Simulation summary

crystal; space group; case; theory; Ca off-site displacement Δr [Å]
wurtzite gallium nitride; P6_3mc; Ga-site Ca, in the q = -1 charge state; r2SCAN; 0.04
4H-silicon carbide; P6_3mc; Si-site Ca, 4H structure, k site of the Si sublattice, defect charge -2; r2SCAN; 0.05
α-alumina; R-3c; Al-site Ca, in the q = -1 charge state; r2SCAN; 0.27
zinc blende indium arsenide; F-43m; In-site Ca, in the q = -1 charge state; r2SCAN; 0.01